Q: What does rev-vdW-DF2 give for the band of the bend of CH bonded to two C (mixed with the bend of CH bonded to two C and Ru; bend of CH bonded to Al and two C; the 2nd highest in wavenumber of 6 such; one mode per cell) at the reacting site after the step RuCp2 → Ru(C5H5)* + C5H5* on clean Al(111) (1.1 nm² surface cell) (remark: not checked against measurements; the product may have lower forms)?
A: The infrared intensity I⊥ (per cell, field perpendicular to the surface plane) is 0.0 km/mol.